[r2SCAN] rhombohedral GdGaF6 (#148): volumetric mass density = 4.68 g cm⁻³, energy above the convex hull of competing phases = 56 meV atom⁻¹, cohesive energy of the solid = 5.12 eV per atom
[r2SCAN] tetragonal K2NaLaSb2 (#115): volumetric mass density = 3.44 g cm⁻³, energy above the convex hull of competing phases = 46 meV atom⁻¹, cohesive energy of the solid = 2.82 eV per atom
[r2SCAN] Ba3AlSiH5 (R3m): volumetric mass density = 3.74 g cm⁻³, energy above the convex hull of competing phases = 32 meV atom⁻¹, cohesive energy of the solid = 3.17 eV per atom
[r2SCAN] hexagonal Ti2NbB6 (#191), no spin: volumetric mass density = 5.35 g cm⁻³, cohesive energy of the solid = 6.89 eV per atom, DOS(E_F) = 0.23 per eV per atom
[PBE] trigonal Ba2PtAu2 (#164): volumetric mass density = 8.47 g cm⁻³, energy above the convex hull of competing phases = 289 meV atom⁻¹, cohesive energy of the solid = 3.57 eV per atom, DOS(E_F) = 0.04 per eV per atom
[r2SCAN] tetragonal Hf2Nb2BC3 (#123): volumetric mass density = 10.14 g cm⁻³, energy above the convex hull of competing phases = 74 meV atom⁻¹, cohesive energy of the solid = 7.68 eV per atom, DOS(E_F) = 0.23 per eV per atom
[r2SCAN] LuHfFe3Ga (P-3m1): volumetric mass density = 10.59 g cm⁻³, energy above the convex hull of competing phases = 68 meV atom⁻¹, cohesive energy of the solid = 4.88 eV per atom, DOS(E_F) = 0.36 per eV per atom
[r2SCAN] KScF4 (Cmcm): volumetric mass density = 2.68 g cm⁻³, energy above the convex hull of competing phases = 4 meV atom⁻¹, cohesive energy of the solid = 5.29 eV per atom
[r2SCAN] CsCl-type IrGa (#221): volumetric mass density = 15.69 g cm⁻³, cohesive energy of the solid = 5.41 eV per atom, DOS(E_F) = 0.26 per eV per atom
[r2SCAN+rVV10] triclinic indium trihydroxide (#1): volumetric mass density = 4.08 g cm⁻³, cohesive energy of the solid = 3.96 eV per atom [experiment: In(OH)3 (dzhalindite, Im-3): density 4.45 g/cm³]
[r2SCAN] Li2Mn3CuP3 (P4/nmm): volumetric mass density = 3.94 g cm⁻³, energy above the convex hull of competing phases = 10 meV atom⁻¹, cohesive energy of the solid = 3.62 eV per atom, DOS(E_F) = 0.02 per eV per atom
[r2SCAN+rVV10] Hf3TeSe5 (Cm): volumetric mass density = 7.21 g cm⁻³, energy above the convex hull of competing phases = 15 meV atom⁻¹, cohesive energy of the solid = 5.44 eV per atom
[r2SCAN] hexagonal KTaSe2 (#194): volumetric mass density = 6.94 g cm⁻³, energy above the convex hull of competing phases = -9 meV atom⁻¹, cohesive energy of the solid = 4.55 eV per atom
[r2SCAN+rVV10] monoclinic Li2Hg3S4 (#8): volumetric mass density = 6.37 g cm⁻³, energy above the convex hull of competing phases = 54 meV atom⁻¹, cohesive energy of the solid = 2.59 eV per atom
[r2SCAN] cubic Rb2NaMoF6 (#225): volumetric mass density = 4.22 g cm⁻³, cohesive energy of the solid = 4.29 eV per atom [experiment: density 4.13 g/cm³ (elpasolite, powder)]
[r2SCAN+rVV10] tetragonal FeWO4Cl (#129): volumetric mass density = 4.93 g cm⁻³, energy above the convex hull of competing phases = 50 meV atom⁻¹, cohesive energy of the solid = 5.63 eV per atom
[r2SCAN] triclinic LiAl(PO4)(OH) (#2): volumetric mass density = 3.02 g cm⁻³, energy above the convex hull of competing phases = -22 meV atom⁻¹, cohesive energy of the solid = 5.34 eV per atom [experiment: density 2.99 g/cm³ (montebrasite)]
[r2SCAN+rVV10] hexagonal BaPb2Cl6 (#190): volumetric mass density = 5.39 g cm⁻³, cohesive energy of the solid = 3.79 eV per atom
[r2SCAN] orthorhombic Li4Mn2As3 (#21): volumetric mass density = 3.72 g cm⁻³, energy above the convex hull of competing phases = 25 meV atom⁻¹, cohesive energy of the solid = 3.07 eV per atom, DOS(E_F) = 0.22 per eV per atom
[r2SCAN+D4] monoclinic (C2H6O)(Br2) (#15): volumetric mass density = 2.14 g cm⁻³, energy above the convex hull of competing phases = 216 meV atom⁻¹
[r2SCAN] BaGe2 (Cmmm): volumetric mass density = 5.52 g cm⁻³, cohesive energy of the solid = 3.83 eV per atom, DOS(E_F) = 0.353 per eV per atom [experiment: BaGe2 (orthorhombic BaSi2 type, Pnma): density 5.14 g/cm³]
[r2SCAN+rVV10] trigonal Y4Bi2Te3 (#164): volumetric mass density = 6.41 g cm⁻³, energy above the convex hull of competing phases = 92 meV atom⁻¹, cohesive energy of the solid = 4.68 eV per atom
[PBE] rhombohedral PdBi (#166): volumetric mass density = 10.61 g cm⁻³, energy above the convex hull of competing phases = 196 meV atom⁻¹, cohesive energy of the solid = 3.23 eV per atom, DOS(E_F) = 0.56 per eV per atom [experiment: PdBi (sobolevskite, P63/mmc): density 11.88 g/cm³ (X-ray density)]
[r2SCAN+rVV10] LiFeSe2 (Pna21): volumetric mass density = 4.02 g cm⁻³, cohesive energy of the solid = 3.75 eV per atom